Formula  Space group  Case  Method  Remark  Result
Pd2BaS4  P21/m, no. 11  (001) face, terminated by a half-occupied layer of Ba2S2 over S, from the bulk band edges  DFT (r2SCAN)  -  ionization potential 3.39 eV
YNa2KSi6O15  Imma, no. 74  substitutional Mg on the Na site, under the most favorable growth conditions for the defect  r2SCAN with HSE06 band edges  further charges may be stable  E_f(q = +1, EF = E_VBM) -4.08 eV; E_f(q = -1, EF = E_VBM) 9.10 eV